Simulation summary

Compound  Space group  Theory  Result
Mg2Rh5GeP2  P4/mbm  DFT (r2SCAN)  states at the Fermi level 0.33 per eV per atom
Sr2AlH7  C2/c  DFT (r2SCAN)  field gradient Vzz (Al) 0.83 ×10²¹ V/m²; field gradient's asymmetry (Al) 0.51; quadrupole coupling size (Al) 2.94 MHz; highest NQR line (Al) 0.844 MHz